First-principles data

the gas-phase reaction In(NEt2)3 → In(NHEt)(NEt2)2 + C2H4 was studied in ωB97M(2)//PBE0-D3(BJ) (remark: not checked against measurements), where its ΔH(298 K) of reaction equals 78.1 kJ mol⁻¹. Within r²SCAN-D4//ωB97X-D3(BJ), the polar dissociation of an isolated Sn(OH)$_{4}$ molecule to Sn(OH)$_{3}$⁺ and OH⁻ by electron impact (remark: not checked against measurements) is found to have a thermodynamic energy threshold E$_{thr}$ at 0 K of 10.10 eV. Within RPBE//rev-vdW-DF2, the elementary step Ir(C$_{2}$H$_{4}$)(acac)* → Ir(C$_{2}$H$_{4}$)* + acac* over the Ir(211) slab (acac: acetylacetonate) is found to have an E$_{a}$ from the adsorbed reactant of 0.23 eV. Within CCSD(T)//ωB97X-D3(BJ), gas-phase ligand exchange between Ga(C$_{2}$H$_{5}$)$_{3}$ and Al(CH$_{3}$)$_{3}$ to form Ga(C$_{2}$H$_{5}$)$_{2}$(CH$_{3}$) and Al(C$_{2}$H$_{5}$)(CH$_{3}$)$_{2}$ (remark: not checked against measurements) is found to have a molar reaction enthalpy Δ$_{r}$H at T = 298 K of 4.4 kJ mol⁻¹. lanthanum-doped Al$_{0.67}$Sc$_{0.33}$N, hexagonal BN-like polymorph with planarity enforced, 16.7% cation-site doping (+2% biaxial strain relative to the wurtzite phase's (0001) plane, one Al$_{24}$Sc$_{16}$La$_{8}$N$_{48}$ SQS cell) was studied in HSE06 on r²SCAN+rVV10 geometries (remark: not checked against measurements), where its E$_{VBM}$ − E$_{VBM}$(wurtzite film), aligned at the anions equals 0.60 eV and its conduction band minimum relative to that of the wurtzite film, aligned at the anions equals -0.51 eV. Al2O3 [R-3c] (corundum-type structure, in tension along [10-1-1], other stresses relaxed) was studied in r2SCAN, where its shortest Al–O bond length at peak stress among bonds present in the unstrained crystal equals 1.84 Å and its maximum Al–O bond length at peak stress (bonds as defined in the unstrained crystal) equals 2.27 Å. Within r2SCAN, a Zn atom (bonded to 4 O and 1 H; to 4 O without the defect; 1.74 Å from the defect) at interstitial H (charge -1; as H on metal; nearest metals Zn at 1.6 Å, Zn at 1.7 Å, Ga at 2.5 Å, Ga at 2.8 Å and In at 3.5 Å) in amorphous InGaZnO4 (remark: not checked against measurements; a learned potential made the glass; usually not the lowest form at this charge; includes a lasting rearrangement of the glass; without the cell's charged background, about 0.2 eV higher per unit of positive charge; with the core hole its sign may differ) is found to have a Zn 1s XPS binding energy shift (initial-state approximation) referenced to the mean of all Zn sites in the defect-free film of 0.10 eV and an initial-state Zn 1s core-level binding energy shift relative to the same atom in the defect-free structure of -0.05 eV. interstitial O in non-crystalline Ga-Zn oxide of metal ratio Ga:Zn = 1:2 (site where it relaxes to a peroxide ion in the 0 charge state, with one O coordinated to Zn at 1.92 and 2.08 Å and the other to Ga at 1.88 Å and Zn at 2.03 Å) was studied in HISS (remark: a learned potential made the glass; not checked against measurements, and a related check on crystals missed; one site in one model; includes a lasting rearrangement of the glass), where its charge-state transition level (0/2−) under the CBM equals 1.62 eV and its charge-state transition level (0/2−) referenced to the VBM equals 1.83 eV. Within r²SCAN-D4//ωB97X-D3(BJ), the gas-phase ion-pair formation e⁻ + Mo(allyl)(CO)2 → Mo(allyl)(CO)⁻ + CO⁺ + e⁻ (remark: not checked against measurements; a ground state's spin is unsure) is found to have a thermodynamic energy threshold E$_{thr}$ at 0 K of 14.87 eV. Within scalar-relativistic LDA, an isolated pair of neutral O and As atoms (lowest electronic state found, spin-unrestricted) (remark: unlike r2SCAN's) is found to have a N↑ − N↓ at 0.2 Å separation of 1. Interstitial B in Co [Fm-3m] (ferromagnetic, most stable site, B next to 6 Co, B taken from B2H6 with release of H2) was studied in r²SCAN on rescaled RPBE geometries (remark: the same calculation in RPBE missed its lab check on heats of solution; this functional tends to overestimate metals' moments), where its heat of solution without zero-point correction equals 1.45 eV and its energy of solution E$_{sol}$ corrected for zero-point vibrations using RPBE frequencies equals 1.12 eV. Within r²SCAN + dilute-defect thermodynamics, intermetallic Ni$_{5}$Al$_{3}$ [Cmmm, #65] (0.2 at.% Al excess, a < b) (remark: this method missed its lab check on diffusion in compounds; a lower path may exist) is found to have an effective activation energy for divacancy-mediated diffusion along the c axis at 300 °C (formation + migration) of 3.86 eV and a c-axis effective activation energy for diffusion mediated by Al interstitials at 300 °C, E$_{f}$ + E$_{m}$ of 5.32 eV. dissociative electron attachment to gas-phase CHFI yielding CFI⁻ + H was studied in ωB97M-V//ωB97X-D3(BJ) (remark: not checked against measurements), where its thermodynamic energy threshold E$_{thr}$ at 0 K equals 1.74 eV. Within transition-state theory on rev-vdW-DF2//r²SCAN+rVV10, the reaction [C5H6O2]H* + HfCp(NMe2)3 → [C5H6O2]Hf(C5H5)(NMe2)2* + HNMe2 (HfCp(NMe2)3 = (cyclopentadienyl)tris(dimethylamido)hafnium) at a full inhibitor layer of acetylacetone (enol) (bound by Hacac → C5H7O2* + ½ H2; 2.5 per nm²), less one molecule per cell, on clean Ru(0001) (supercell area 1.57 nm², p$_{gas}$ = 10 Pa) (remark: not checked against measurements; with estimated vibrations) is found to have a lg(r$_{net}$ / s⁻¹) per site, competing pathways excluded, T = 150 °C of 2.1, a lg(r$_{net}$ / s⁻¹) per site, competing pathways excluded, T = 250 °C of 0.3 and a lg(r$_{net}$ / s⁻¹) per site, competing pathways excluded, T = 350 °C of -0.8. Within r²SCAN+rVV10//rev-vdW-DF2, CH$_{2}$NCH$_{2}$ adsorbed on Si-terminated PtSi(011) (axes b < a < c) (remark: the same calculation in rev-vdW-DF2 missed its lab check) is found to have an energy of formation from CH$_{4}$(g), NH$_{3}$(g) and H$_{2}$(g) of 2.32 eV. K$_{Ga}$ in monoclinic gallia (4i Wyckoff site, 6 O neighbours, mean distance 2.00 Å) was studied in r²SCAN with HSE06 band edges + a polaron self-interaction correction (remark: a lower state may be missing), where its zero-phonon line (ZPL) for electron capture at q = -1 equals 2.12 eV, its Franck-Condon shift d$_{FC}$ for capture of an electron by a center of charge -1 equals 1.10 eV, its ⟨ħω⟩ (e⁻ capture, initial q = -1) equals 58 meV, its lower bound on the electron–phonon coupling strength (Huang–Rhys S) for electron capture at defect charge -1 equals 19.0, its classical electron capture barrier ΔE$_{b}$ (initial charge -1) equals 0.23 eV and its emission FWHM at 300 K for electron capture in charge state -1 equals 0.66 eV. w-GaN:Nd with Nd at 4.17% of cation sites (σ = 0, single SQS configuration, Ga$_{46}$Nd$_{2}$N$_{48}$) was studied in LDA (remark: not checked against measurements), where its piezoelectrically stiffened longitudinal sound velocity along the c axis equals 7.73 km/s. Within transition-state theory on r²SCAN+rVV10, the reaction Mo(MeCp)(CO)2(NO) → Mo(MeCp)(CO)(NO)* + CO* (Mo(MeCp)(CO)2(NO) = dicarbonyl(methylcyclopentadienyl)(nitrosyl)molybdenum) at a full inhibitor layer of (dimethylamino)trimethylsilane (bound by SiMe3(NMe2) → SiC5H14N* + ½ H2; 2.0 per nm²) on clean W(110) (supercell area 1.48 nm², p$_{gas}$ = 10 Pa) (remark: not checked against measurements; from a constrained structure, not a true saddle; the inhibitors move aside, over an unknown barrier; the top may be a constrained point on the way into the layer; with estimated vibrations) is found to have an Arrhenius parameter E$_{a}$ for the rate constant from the adsorbed state at 250 °C of 0.53 eV, a log10 of the first-order pre-exponential factor for reaction of the adsorbed species in s⁻¹ at 250 °C of 12.1, a log10 of the first-order rate constant for reaction of the adsorbed species, in s⁻¹, at 250 °C of 6.9 and a log10 of the probability of reaction per gas-surface collision at 250 °C of -6.4. Within ωB97M-V/C-PCM//B3LYP-D4, aqueous Si–N cleavage of the Si(NHSiH$_{3}$)$_{2}$(OH)-NHSiH$_{3}$ cluster model of SiN_x with water as the reactant and H$_{3}$PO$_{4}$ as the promoter (3 additional explicit waters, etchant concentration 1 mol/L, associative mechanism, alternative to the lowest-energy path located) (remark: this method missed its lab check; ωB97M-V's Si-N barriers are far below those from measured etch rates) is found to have an activation free energy at 25 °C (largest rise from the reactants or any earlier minimum) of 74.7 kJ mol⁻¹. an added oxygen atom in amorphous Ti$_{37}$Al$_{27}$C$_{36}$ (averaged over structural models, excluding tunneling) was studied in PBEsol + harmonic transition-state theory on rescaled r²SCAN geometries and vibrations (remark: not checked against measurements; the glass itself settled at a site, which makes this unsure; a site's energy may be too low, if the glass itself settled; a most stable site has a host atom moved to another place, and a lower one may have been missed; for H in metallic glasses such barriers are mostly above the measured ones; a learned potential made the glass; may be off by several orders of magnitude), where its lg(D/(m²·s⁻¹)) at 25 °C equals -30.4, its lg(D/(m²·s⁻¹)) at 100 °C equals -25.7 and its lg(D/(m²·s⁻¹)) at 400 °C equals -17.2. Within B2GP-PLYP-D3(BJ)//ωB97X-D3(BJ), dissociative electron attachment to gas-phase SbH$_{2}$(SiH$_{3}$) yielding SbH(SiH$_{3}$)⁻ + H (remark: not checked against measurements) is found to have a thermodynamic energy threshold E$_{thr}$ at 0 K of 1.03 eV. Within ωB97M-V//PBE0-D3(BJ), the gas-phase reaction Ag(Me-amd) → Ag + Me-amd (Me-amd: N,N'-dimethylacetamidinato) (remark: not checked against measurements) is found to have a bond dissociation energy at 298 K (as an enthalpy) of 198.4 kJ mol⁻¹, a reaction Gibbs free energy at 298 K and 1 bar of 161 kJ mol⁻¹, a reaction Gibbs free energy at 500 K and 1 bar of 135 kJ mol⁻¹ and a reaction Gibbs free energy at 700 K and 1 bar of 109 kJ mol⁻¹. Within HSE06 ΔSCF on r²SCAN geometries, the nearest metal to an H on metal at an O vacancy holding one H (charge -1; with two electrons trapped on metals) in amorphous multicomponent oxide with In, Ga and Zn cations in a mole ratio of 2:1:3 (remark: not checked against measurements; a learned potential made the glass; without the cell's charged background, about 0.2 eV higher per unit of positive charge; some sites may ionize in a larger cell; some sites include a lasting rearrangement of the glass; most sites are probably less stable than at charge +1) is found to have a Zn 2p core-level shift (CLS) averaged over 5 Zn sites and referenced to the mean Zn binding energy in the defect-free film of 0.34 eV, a lower end of the range of Zn 2p binding-energy shifts ΔE$_{b}$ at 5 Zn sites (zero at the Zn mean of the film without defects) of -0.14 eV and a Zn 2p core-level shift (CLS) from the mean Zn 2p BE of the defect-free film, maximum across the 5 sites that are Zn of 0.62 eV. gaseous SrCl⁻ (singlet, anion of: strontium monochloride) was studied in ωB97X-D3(BJ), where its r(Sr-Cl) equals 2.663 Å. Al$_{Hf}$ in monoclinic hafnium dioxide [P2$_{1}$/c, #14] (charge 0, spin 1/2, about C1 symmetry, nucleus: Hf with 7 O at 2.04 to 2.29 Å, 2.29 Å from the atom with the most spin) was studied in PBEsol on HSE06 geometries (remark: a lower, rearranged state exists; the isotropic part lacks core polarization), where its ¹⁷⁷Hf Fermi contact hyperfine interaction equals -12.3 MHz and its ¹⁷⁷Hf anisotropic hyperfine parameter b (A∥ = a + 2b) equals -0.48 MHz. the reaction Cu(C2H5)* → Cu* + C2H5* on Al-terminated θ-CuAl2(001) was studied in harmonic transition-state theory on optB88-vdW//rev-vdW-DF2 (remark: the same calculation in rev-vdW-DF2 missed its lab check on barriers; the surface itself rearranges), where its log10 of the reverse reaction rate per site in s⁻¹ at unit coverages and 300 °C equals 8.1. a 2 QL α-In$_{2}$Se$_{3}$ film (AbBcA BaCcB from bottom to top, four-coordinate sides on the outside) (P$_{⊥}$ = 4 GPa, sites bottom → top, anions uppercase) was studied in HSE06-D3(BJ) on r²SCAN+rVV10 geometries (remark: not checked against measurements; a layer's own planes slip at some shifts, so it may keep its form only by symmetry), where its electrostatic potential step Δφ across the slab (vacuum above minus below) equals 40.1 mV. Interstitial O (O$_{i}$) diffusion in GaAs (gallium(III) arsenide) (path: the lowest for long-range travel, charge 0) was studied in r2SCAN (remark: it may have changed its form; this method missed its lab check), where its lowest migration barrier over all orientations under +2% biaxial strain in the (001) plane equals 1.593 eV. Within r2SCAN, an α-In2Se3-type monolayer of In2S3 (at -1% biaxial strain, in a form that is polar, but stacked as AbBaC, on the polar form's lattice) (remark: not checked against measurements) is found to have a total energy referenced to the polar state of 5.38 meV per 5-atom cell. An O atom (bonded to 3 Ga; 3.58 Å from the defect) at interstitial H (charge -1; as H on metal; nearest metals Ga at 1.6 Å, Ga at 2.6 Å, Ga at 3.1 Å, Ga at 3.2 Å and Ga at 3.3 Å) in amorphous ternary oxide containing indium and gallium in a mole ratio of 1 to 5 was studied in LAK on r²SCAN geometries (remark: such values missed their lab check; a learned potential made the glass; usually not the lowest form at this charge), where its electric quadrupole coupling constant C_Q of the O-17 nucleus equals 5.41 MHz. Within r²SCAN+rVV10, H2 adsorbed on a full inhibitor layer of aniline (bound by aniline + OH* → C6H6N* + H2O; 2.7 per nm²) on amorphous TiO$_{2}$ with 4.1 OH per 100 Å² of surface (1.46 nm² surface unit cell) (remark: one patch of a glass that a learned potential made) is found to have a supercell dipole moment change due to adsorption, positive when the positive end points to the vacuum of 0.02 e Å, a ZPE correction to the adsorption energy of 0.06 eV and a ΔS$_{ads}$ (harmonic, 250 °C, 1 bar) of -81 J/(mol K). Within ωB97X-D3(BJ), gaseous TiClI (name: chloroiodotitanium) is found to have a r(Ti-Cl) of 2.247 Å, a r(Ti-I) of 2.583 Å and an angle subtended at Ti by Cl and I of 179 deg.